Simulation summary

Crystal & Space group & Functional & Plasma frequency [eV] & Rms Fermi velocity [×10⁵ m/s] & Resistivity times mean free path [×10⁻¹⁶ Ω m²] & Lowest plasma frequency [eV] & Highest plasma frequency [eV] & Resistivity times mean free path along best axis [×10⁻¹⁶ Ω m²] \\
\hline
Sr3Ag4Sb4 & Immm & r2SCAN+rVV10 & 2.16 & 5.50 & 61.7 & 0.72 & 2.75 & 40.5 \\
Pd8InSb2 & Cm & r²SCAN & 3.91 & 5.14 & 17.4 & 3.34 & 4.81 & 12.3 \\